Computed values

SiN2 (space group Pa-3), +1.2% biaxial strain in the (001) plane / HSE06+BSE / n at 589 nm including e–h interaction: 2.361
Cd3Hg2SeTe4 (space group R3m, No. 160), (10-10)-plane biaxial strain: -2.4% / SevenNet-0 (machine-learned potential) / lowest optical-branch frequency at the BZ center (negative for an imaginary mode): 15.10 1/cm